| compound | space group | system | method | remark | surface energy [J/m²] |
|---|---|---|---|---|---|
| rhombohedral InZnF6 | R-3, No. 148 | (11-20) surface, 5.3 Å thick film | HSE | doubtful: it includes the strain energy of another functional's geometry | 0.40 |
| Ba2HfS2Se2 | I4/mmm | (001) surface, 16.2 Å film | GGA-PBEsol | - | 0.30 |